Calculated properties

Formula  System  Theory  r_min(Co–N_amine) [Å]  Longest bond from Co to a ligand amine N [Å]  r_min(Co–O_water) [Å]  Length of the longest cobalt–water bond [Å]
aqueous [Co(C6H18N4)(H2O)2]²⁺  octahedral, quartet, ligand bound by 4 amine N; ligand, in any protonation state: triethylenetetramine  B3LYP-D4/C-PCM with no outer waters  2.155  2.184  2.195  2.202